Simulation summary

Sr6MgW4O18 (P1) by r2SCAN+U => ratio of bulk modulus to shear modulus 2.27, longitudinal sound velocity 4.75 km s⁻¹, speed of sound (transverse waves) 2.50 km s⁻¹, average speed of sound 2.79 km s⁻¹, θD 342 K, minimal lattice thermal conductivity (k_min) 0.91 W/mK
Y6CoTe2 (Amm2) by r2SCAN+rVV10 (remark: metallic, and in good metals electrons carry most of the heat) => ratio of bulk modulus to shear modulus 1.69, longitudinal sound velocity 4.24 km s⁻¹, speed of sound (transverse waves) 2.44 km s⁻¹, average speed of sound 2.71 km s⁻¹, θD 270 K, minimal lattice thermal conductivity (k_min) 0.57 W/mK